Computed values

According to DFT-r2SCAN, monoclinic Al1 Ga4 N3 P2(100) in C2 (thickness t = 15.4 Å) has an electron affinity of 4.8 eV.